F1 K1 Nb4 O5 (#123) | LDA | density of states N(E) averaged over approximately E_F ± 0.4 eV: 0.242 states/eV per atom
ordered Ga₁.₅Al₀.₅O₃ (#8), neutral O vacancy (site 2 of 6), 30-atom cell, μ_i = μ_i(pure element) | GGA-PBE (remark: doubtful: it includes the strain energy of another functional's geometry) | E_form: 3.43 eV
face-centered cubic Co, (001) face, slab thickness = 19.4 Å | GGA-PBEsol | workfunction: 4.76 eV [experiment: Co (fcc, Fm-3m): work function = 5 eV]
As2 Cu2 Sr1 (#69) | GGA-PBE | atomic volume: 19.5 Å³ per atom
Ca2GaSn (Amm2), (010) surface, 9.1 Å film | PET-OMat-S (machine-learned potential) | specific surface energy: 0.68 J/m²
Al3 Cu2 In1 Ni2 (#107) | GGA-PBE | calculated density: 6.688 g/cc | mean nearest-neighbour distance: 2.540 Å | lattice parameter a: 4.222 Å | c-axis length: 12.27 Å | average distance from Al to its 14 nearest neighbors: 2.767 Å | average distance from In to its 14 nearest neighbors: 2.836 Å
S3 Sb2 (#12), As dopant on a S site (3-fold site), sublattice concentration 1/18 | r2SCAN+D3(BJ) (remark: doubtful) | lattice parameter a: 14.44 Å
Co1 O6 Ta2 (#136), (001) face, slab thickness = 4.5 Å | HSE | net magnetization: 0.33 μ_B/atom